DFT results

willemite-II N4Si3, (111)-plane biaxial strain: +2.4%, cell clamped out of plane by DFT-PBEsol → mean in-plane normal stress in the tension-positive convention 14.46 GPa
HfO9Sr3Zr2 (Cmmm) by SevenNet-l3i5 (machine-learned potential) (remark: without LO-TO splitting) → highest-frequency Γ mode without LO–TO splitting 795 cm^-1
AgInOS (P3m1) by revPBE → density of states N(E) averaged over approximately E_F ± 0.2 eV 0.417 states/eV per atom, mean Fermi speed 2.814 10⁵ m/s
MnNbSi (P-62m) by DFT-PBE → heat of formation -0.6 eV/atom
F6TaZr (Fm-3m) by SevenNet-0 (machine-learned potential) → lowest zone-centre optic mode frequency (negative when imaginary) -64.10 cm^-1
AlCl3 (C2/m), external pressure of 2 GPa by DFT (LDA) → electron effective mass 1.11 m_e
AsGa3PSb (Imm2), uniaxial [001] strain of +1.2% by DFT-PBEsol (remark: doubtful: the gap is so narrow that the bands may be inverted) → electron effective mass 0.03 m_e
rock-salt LiBr (Fm-3m), at 3 GPa by DFT-PBE → calculated energy band gap 5.4 eV [experimental value: LiBr (Fm-3m) at ambient pressure: band gap = 7.9 eV]
Co2Ge (Pnma), uniaxial [100] strain of -1.5% by DFT-PBE → net magnetic moment μ 0.4 Bohr magnetons per atom
Pb3Si5 (R3m) by PET-OMAD-S (machine-learned potential) → lowest zone-centre optic mode frequency (negative when imaginary) 28.46 cm^-1
CuO6ScSi2 (C2/c) by DFT-PBEsol → heat of formation -2.6 eV/atom
Cu3Ni2 (R-3m), uniaxial [0001] strain of +3% by DFT-PBEsol → calculated energy band gap 0.0 eV
Au2In (Amm2) by vdW-DF → calculated energy band gap 0.0 eV
La2RuAlO6 (P4/mmm) by DFT (LDA) → net magnetic moment μ 0.0 Bohr magnetons per atom
O6Sr2TiZr (P4/mmm) by DFT (LDA) → average volume per atom 13 Å³/atom
Cs2RbMnF6 (I4/mmm) by PBE+U → net magnetic moment μ 0.4 Bohr magnetons per atom
Li2TaNbO6 (R3) by MS2 → calculated energy band gap 3.7 eV
NbPSi (P4/nmm), with the lattice vectors of NbSiAs by PET-OMat-S (machine-learned potential) → VRH shear modulus G 92.11 GPa, polycrystalline Young's modulus (Hill) 222.1 GPa, elastic stiffness constant C11 241.3 GPa, elastic stiffness constant C12 69.98 GPa, elastic stiffness constant C13 53.88 GPa, elastic stiffness constant C33 294.3 GPa
Co2MnNi4Pd (P-4m2) by PET-OMat-S (machine-learned potential) → heat of formation 0.0 eV/atom
CdCl4Zn (P2/m) by SevenNet-0+D3(BJ) (machine-learned potential) → average volume per atom 24 Å³/atom
NbSSe7W3 (P3m1), uniaxial [1-100] strain of -1% by DFT-PBE → density of states N(E) averaged over approximately E_F ± 0.4 eV 0.214 states/eV per atom
Cl6Rb2Sn (P4/mnc) by DFT (LDA) (remark: doubtful) → direction-averaged hole mass m_h (harmonic mean) 1.749 m_e
CuAu-type GaInP2, (001) in-plane biaxial strain of +1.6% by DFT-PBEsol → average volume per atom 23 Å³/atom
Ga6ScInN8 (R-3m) by DFT-PBE → direction-averaged hole mass m_h (harmonic mean) 0.671 m_e
AlP (P6_3mc), external pressure of 10 GPa by DFT-PBE (remark: without LO-TO splitting) → highest-frequency Γ mode without LO–TO splitting 478 cm^-1
AlGeO6Si (P2), (001) in-plane biaxial strain of +0.8% by PET-OMAD-S (machine-learned potential) → E_strain 0.555 meV/atom, mean in-plane normal stress in the tension-positive convention 0.702 GPa
Hf3TiS8, sheet, -2% biaxial strain in its plane by DFT-PBE → electron affinity χ 5.6 eV
AgCuInSn (Pm), uniaxial [001] strain of -3% by DFT-PBEsol → average volume per atom 19 Å³/atom
AgCl6GaK2 (Fm-3m) by DFT-PBEsol → mass per unit volume 3.121 g cm⁻³, average nearest-neighbor distance 2.633 Å, a-axis length 9.990 Å, avg. NN distance at the Ag site (6 neighbors) 2.617 Å
CGe3Si3Sn (Pmm2) by AM05 (remark: doubtful: it includes the strain energy of another functional's geometry) → heat of formation 0.2 eV/atom
AlInMgO4 (R3m) by DFT-PBE → a-axis length 3.316 Å, c 25.41 Å, mass per unit volume 4.738 g cm⁻³, average nearest-neighbor distance 1.961 Å, minimum first-shell distance around O 1.872 Å, longest center-to-vertex distance in the O coordination polyhedron 2.201 Å
HfSi3C2Ge2 (P3m1) by SevenNet-l3i5 (machine-learned potential) (remark: doubtful: it includes the strain energy of another functional's geometry) → heat of formation 0.1 eV/atom